Calculated properties

cubic Ti6IrAu [Pm-3, No. 200]
functional: DFT-PBE
remark: doubtful: it includes the strain energy of another functional's geometry
formation energy: -0.47 eV/atom

rhombohedral ScGaSe2Te [R3m, No. 160]
functional: PBE+D3(BJ)
density of states at the Fermi level: 0.326 states/eV per atom